Computed values

Q: What does r²SCAN+rVV10//rev-vdW-DF2 give for the reaction SiH3Br* → SiH2Br* + H* on Si-terminated ZrSi2(021) (axes c < a < b) (remark: the same calculation in rev-vdW-DF2 missed its lab check)?
A: The forward activation barrier from the adsorbed reactant is 0.20 eV and the E<sub>a</sub>,app (from the gas-phase reactant) is -0.33 eV.

Task: estimate the RPBE//rev-vdW-DF2 result for the reaction RuCl4* → RuCl3* + Cl* on Al-terminated RuAl(100) precovered with 6.5 CH3 per nm² (1.07 nm² cell) (remark: the layer rearranges into a higher form than its reference, and a lower one may exist).
Answer: forward activation barrier from the adsorbed reactant 0.21 eV, E<sub>a</sub>,app (from the gas-phase reactant) 0.28 eV and difference in gas-referenced transition-state energy between the covered and clean surfaces (covered − clean) 5.30 eV

Task: estimate the rev-vdW-DF2 result for the elementary step H<sub>2</sub>O* → OH* + H* on the Si-terminated (111) surface of NiSi<sub>2</sub> at a preadsorbed Si coverage of 15.6 nm⁻² (periodic surface cell of 1.15 square nanometres) (remark: this method missed its lab check on clean surfaces' barriers; the surface itself rearranges).
Answer: forward activation barrier from the adsorbed reactant 0.34 eV and E<sub>a</sub>,app (from the gas-phase reactant) 0.16 eV

Q: What does RPBE//rev-vdW-DF2 give for the splitting of surface-bound SiH<sub>3</sub>Cl into adsorbed SiH<sub>2</sub>Cl and one hydrogen adatom on the silicon-terminated (112) face of tetragonal MoSi<sub>2</sub> precovered with 8.1 chlorine atoms per square nanometer (periodic surface cell of 1.24 square nanometres) (remark: the surface itself rearranges; the layer has a lower arrangement that the search missed; the layer rearranges into a higher form than its reference, and a lower one may exist; may include a further rebuilding of the surface; the reactant is unbound in this method, so this means little)?
A: The forward activation barrier from the adsorbed reactant is 2.35 eV.

Q: What does r²SCAN+rVV10//rev-vdW-DF2 give for the reaction MoF6* → MoF5* + F* on Mo(321) precovered with 5.4 Al per nm² (1.11 nm² cell) (remark: the same calculation in rev-vdW-DF2 missed its lab check on clean surfaces' barriers; the top lies below the separated reactants or products)?
A: The forward activation barrier from the adsorbed reactant is -0.09 eV and the E<sub>a</sub>,app (from the gas-phase reactant) is -4.08 eV.

Q: What does r²SCAN+rVV10//rev-vdW-DF2 give for the reaction CH3C* → CH2C* + H* on Ir(100) (remark: the same calculation in rev-vdW-DF2 missed its lab check)?
A: The forward activation barrier from the adsorbed reactant is 0.78 eV.

Task: estimate the r²SCAN+rVV10//rev-vdW-DF2 result for the reaction N2H4* → 2 NH2* on Ru(0001) precovered with 1.3 hfac per nm² (1.59 nm² cell, hfac: hexafluoroacetylacetonate) (remark: the same calculation in rev-vdW-DF2 missed its lab check on clean surfaces' barriers).
Answer: forward activation barrier from the adsorbed reactant 0.72 eV and activation energy of the reverse reaction from the separately adsorbed products 1.82 eV

Task: estimate the RPBE//rev-vdW-DF2 result for the reaction AlH2(iPr-amd)* → AlH2* + iPr-amd* on Al/Cu-terminated η2-CuAl(001) (axes b < c < a) (iPr-amd: N,N'-diisopropylacetamidinate) (remark: the barrier may be too low, as DFT didn't follow the whole path).
Answer: forward activation barrier from the adsorbed reactant 0.97 eV and E<sub>a</sub>,app (from the gas-phase reactant) 0.48 eV

Task: estimate the r²SCAN+rVV10//rev-vdW-DF2 result for the reaction SiCl3N(C(CH3)(NCH(CH3)2))(CH(CH3)2)* → SiCl2N(C(CH3)(NCH(CH3)2))(CH(CH3)2)* + Cl* on Co/Si-terminated CoSi2(110) (remark: the same calculation in rev-vdW-DF2 missed its lab check; a lower, chelated state may have been missed).
Answer: forward activation barrier from the adsorbed reactant 0.74 eV

Task: estimate the rev-vdW-DF2 result for the reaction Ni(iPr-dad)2* → Ni(iPr-dad)* + iPr-dad* on Ni/Si-terminated NiSi(111) precovered with 7.8 Ni per nm² (1.54 nm² cell, iPr-dad: 1,4-diisopropyl-1,4-diazabutadiene) (remark: this method missed its lab check on clean surfaces' barriers; DFT didn't follow the whole path).
Answer: forward activation barrier from the adsorbed reactant 1.18 eV and E<sub>a</sub>,app (from the gas-phase reactant) -1.78 eV

Q: What does optB88-vdW//rev-vdW-DF2 give for H abstraction from the hfac ligand, Rh(hfac)(CO)<sub>2</sub>* → Rh(CF<sub>3</sub>C(O)CC(CF<sub>3</sub>)O)(CO)<sub>2</sub>* + H*, on O-covered Rh(211) (5.6 nm⁻²) (1.78 nm² cell, hfac: hexafluoroacetylacetonate) (remark: the same calculation in rev-vdW-DF2 missed its lab check on clean surfaces' barriers)?
A: The forward activation barrier from the adsorbed reactant is 1.52 eV and the E<sub>a</sub>,app (from the gas-phase reactant) is -0.66 eV.

Task: estimate the rev-vdW-DF2 result for the elementary step *CH<sub>3</sub>CHCH<sub>2</sub> → *CH<sub>3</sub>CHCH + *H on the Si/Ti-terminated (131) facet of TiSi<sub>2</sub> (C54 structure, a < b < c) (remark: this method missed its lab check).
Answer: forward activation barrier from the adsorbed reactant 0.83 eV and E<sub>a</sub>,app (from the gas-phase reactant) -0.46 eV

Q: What does r²SCAN+rVV10//rev-vdW-DF2 give for bond scission in SiICH₃* yielding SiCH₃* + I* on Si-terminated HfSi(210) (axes chosen so that b < c < a) (remark: the same calculation in rev-vdW-DF2 missed its lab check)?
A: The forward activation barrier from the adsorbed reactant is 0.17 eV.

Task: estimate the RPBE//rev-vdW-DF2 result for the elementary step CH<sub>3</sub>C(C)NH<sub>2</sub>* + * → CH<sub>3</sub>C(C)NH* + H* on Pt(111).
Answer: forward activation barrier from the adsorbed reactant 0.98 eV

Task: estimate the r²SCAN+rVV10//rev-vdW-DF2 result for the reaction Ti(N(CH3)2)2Cl2* → Ti(N(CH3)2)Cl2* + N(CH3)2* on Al-terminated γ-TiAl(110) precovered with 5.8 C2H5 per nm² (periodic surface cell of 1.37 square nanometres) (remark: the same calculation in rev-vdW-DF2 missed its lab check on clean surfaces' barriers; the surface itself rearranges; the energy of spin polarization is rev-vdW-DF2's; the layer rearranges into a higher form than its reference, and a lower one may exist; may include a further rebuilding of the surface; only an estimate, as no saddle converged; the slab's lower magnetic state isn't used).
Answer: forward activation barrier from the adsorbed reactant 3.24 eV and E<sub>a</sub>,app (from the gas-phase reactant) 2.64 eV

Q: What does rev-vdW-DF2 give for the reaction Hf(cyclo[CCHCHCHCH])Cp(NH)* → Hf(cyclo[CCHCHCHCH])(NH)* + (Cp)* on Hf/N-terminated HfN(100) (remark: this method missed its lab check)?
A: The forward activation barrier from the adsorbed reactant is 0.91 eV.

Q: What does RPBE//rev-vdW-DF2 give for the reaction AlH2(N(CH3)2)* → AlH2* + N(CH3)2* on Al/Cu-terminated θ-CuAl2(101)?
A: The forward activation barrier from the adsorbed reactant is 0.62 eV and the E<sub>a</sub>,app (from the gas-phase reactant) is -0.42 eV.

Q: What does rev-vdW-DF2 give for the elementary step CHCHNH* + * → CHCHN* + H* on NiAl(100) with Al termination (remark: this method missed its lab check)?
A: The forward activation barrier from the adsorbed reactant is 1.35 eV.

Task: estimate the optB88-vdW//rev-vdW-DF2 result for the elementary step CH<sub>3</sub>Cl* + * → CH<sub>3</sub>* + Cl* on Cu(111) (remark: the same calculation in rev-vdW-DF2 missed its lab check).
Answer: forward activation barrier from the adsorbed reactant 0.78 eV and E<sub>a</sub>,app (from the gas-phase reactant) 0.41 eV